DFT results

| formula | symmetry | system | functional | remark | highest phonon wavenumber at q = 0 (without LO–TO splitting) [cm⁻¹] |
|---|---|---|---|---|---|
| BaSrMgTe3 | Cmcm | - | r²SCAN | without LO-TO splitting | 269 |
| ordered Ge₀.₅Si₅.₅C | R3m, rhombohedral | uniaxially strained by -2.4% along [0001] | r²SCAN | without LO-TO splitting | 762 |